Task: estimate the HSE06 result for SmAg2Zn [#166] (remark: doubtful: it includes the strain energy of another functional's geometry).
Answer: energy per atom referenced to the C2/c structure 117.8 meV/atom

Task: estimate the r2SCAN result for ordered RbO4I0.5Br0.5 [#119] (pressurized to 10 GPa).
Answer: atomic volume 15 Å3/atom